Calculated properties

non-crystalline Si₄₇C₅₃ (at.%, ρ = 2.406 g/cm³) | r2SCAN+rVV10 (remark: a learned potential made the glass; the glass is under strong stress; this method failed its lab check; its conductivities tend to be low) | κ_AF(100 K) 0.463 W/m-K | κ_AF(150 K) 0.726 W/m-K | κ_AF(200 K) 0.909 W/m-K | κ_AF(250 K) 1.03 W/m-K | κ_AF(400 K) 1.22 W/m-K | κ_AF(500 K) 1.28 W/m-K
non-crystalline (GeO₂)₀.₉₁₉(Al₂O₃)₀.₀₅₄(La₂O₃)₀.₀₂₇ | r2SCAN+rVV10 (remark: a learned potential made the glass; this method failed its lab check; its conductivities tend to be low) | κ_AF(100 K) 0.368 W/m-K | κ_AF(150 K) 0.469 W/m-K | κ_AF(200 K) 0.531 W/m-K | κ_AF(250 K) 0.573 W/m-K | κ_AF(400 K) 0.645 W/m-K | κ_AF(500 K) 0.670 W/m-K
non-crystalline (HfO₂)₀.₉(BaO)₀.₁ | r2SCAN+rVV10 (remark: a learned potential made the glass; this method failed its lab check; its conductivities tend to be low) | κ_AF(100 K) 0.394 W/m-K | κ_AF(150 K) 0.532 W/m-K | κ_AF(200 K) 0.638 W/m-K | κ_AF(250 K) 0.714 W/m-K | κ_AF(400 K) 0.838 W/m-K | κ_AF(500 K) 0.877 W/m-K
non-crystalline (SnO₂)₀.₆₁₅(Ga₂O₃)₀.₁₈₃(WO₃)₀.₂₀₁ | r2SCAN+rVV10 (remark: a learned potential made the glass; this method failed its lab check; its conductivities tend to be low) | κ_AF(100 K) 0.401 W/m-K | κ_AF(150 K) 0.536 W/m-K | κ_AF(200 K) 0.630 W/m-K | κ_AF(250 K) 0.696 W/m-K | κ_AF(400 K) 0.803 W/m-K | κ_AF(500 K) 0.837 W/m-K
non-crystalline Ge₃₄As₂₈Te₃₈ (at.%) | r2SCAN+rVV10 (remark: a learned potential made the glass; this method failed its lab check; its conductivities tend to be low) | κ_AF(100 K) 0.143 W/m-K | κ_AF(150 K) 0.150 W/m-K | κ_AF(200 K) 0.153 W/m-K | κ_AF(250 K) 0.155 W/m-K | κ_AF(400 K) 0.157 W/m-K | κ_AF(500 K) 0.157 W/m-K
non-crystalline (Lu₂O₃)₀.₅(Ta₂O₅)₀.₅ | r2SCAN+rVV10 (remark: a learned potential made the glass; this method failed its lab check; its conductivities tend to be low) | κ_AF(600 K) 0.781 W/m-K
non-crystalline (Al₂O₃)₀.₃₄₂(SiO₂)₀.₃₈₉(CaO)₀.₂₆₈ | r2SCAN+rVV10 (remark: a learned potential made the glass; this method failed its lab check; its conductivities tend to be low) | κ_AF(600 K) 1.20 W/m-K
non-crystalline As₃₁Te₁₇Se₅₂ (at.%) | r2SCAN+rVV10 (remark: a learned potential made the glass; this method failed its lab check; its conductivities tend to be low) | κ_AF(600 K) 0.143 W/m-K
non-crystalline Ge₃₃.₃₃Se₆₆.₆₇ (at.%) | r2SCAN+rVV10 (remark: a learned potential made the glass; this method failed its lab check; its conductivities tend to be low) | κ_AF(100 K) 0.134 W/m-K | κ_AF(150 K) 0.145 W/m-K | κ_AF(200 K) 0.151 W/m-K | κ_AF(250 K) 0.154 W/m-K | κ_AF(400 K) 0.157 W/m-K | κ_AF(500 K) 0.158 W/m-K
amorphous Hf50La34Al16 oxynitride with 21% N | r2SCAN+rVV10 (remark: a learned potential made the glass; this method failed its lab check; its conductivities tend to be low) | κ_AF(100 K) 0.387 W/m-K | κ_AF(150 K) 0.521 W/m-K | κ_AF(200 K) 0.621 W/m-K | κ_AF(250 K) 0.693 W/m-K | κ_AF(400 K) 0.808 W/m-K | κ_AF(500 K) 0.844 W/m-K
non-crystalline Ag₁₉Ge₃₀Te₅₁ (at.%) | r2SCAN+rVV10 (remark: a learned potential made the glass; this method failed its lab check; its conductivities tend to be low) | κ_AF(600 K) 0.167 W/m-K
non-crystalline (TiO₂)₀.₇₀₁(Nb₂O₅)₀.₁₆₉(Bi₂O₃)₀.₁₃ | r2SCAN+rVV10 (remark: a learned potential made the glass; this method failed its lab check; its conductivities tend to be low) | κ_AF(600 K) 1.03 W/m-K
non-crystalline (Al₂O₃)₀.₄₇₁(SrO)₀.₃₉₇(SiO₂)₀.₁₃₂ | r2SCAN+rVV10 (remark: a learned potential made the glass; this method failed its lab check; its conductivities tend to be low) | κ_AF(100 K) 0.418 W/m-K | κ_AF(150 K) 0.593 W/m-K | κ_AF(200 K) 0.718 W/m-K | κ_AF(250 K) 0.807 W/m-K | κ_AF(400 K) 0.955 W/m-K | κ_AF(500 K) 1.00 W/m-K
non-crystalline ZnO–SnO₂ (78 mol% ZnO, 22 mol% SnO₂) | r2SCAN+rVV10 (remark: a learned potential made the glass; this method failed its lab check; its conductivities tend to be low) | κ_AF(600 K) 0.919 W/m-K
non-crystalline Ge₁₉Si₃₀Te₁₄S₃₇ (at.%) | r2SCAN+rVV10 (remark: a learned potential made the glass; this method failed its lab check; its conductivities tend to be low) | κ_AF(600 K) 0.208 W/m-K
non-crystalline Ge₃₀Te₉Se₆₁ (at.%) | r2SCAN+rVV10 (remark: a learned potential made the glass; this method failed its lab check; its conductivities tend to be low) | κ_AF(600 K) 0.145 W/m-K